Computed values

compound, case, method, remark, stable charge state at the VBM of amorphous In3GaZn2O8 [e], charge state of lowest formation energy at the conduction band minimum of amorphous In3GaZn2O8 [e]
Al on In's site with added H near the interface of amorphous Al2O3 on amorphous In3GaZn2O8, 6.6 Å into the amorphous In3GaZn2O8 from interface 1, HSE06, one site in one model; shallow levels aren't counted; includes a wider rearrangement of the stack, 3, 1
near-interfacial O_i defect in an a-HfO2/a-In3GaZn2O8 stack, "1.0 Å into the amorphous HfO2 from interface 1, bonded to 1 In + 2 O at charge +2, bonded to 1 Hf + 1 In + 1 Zn at charge -2", HISS, one site in one model; shallow levels aren't counted, 1, -2